Computed values

Compound, Symmetry, Functional, Incompressibility [GPa]
InAl2N3, Cmc21, r2SCAN+rVV10, 189
TaSiAs, P4/nmm, LDA, 181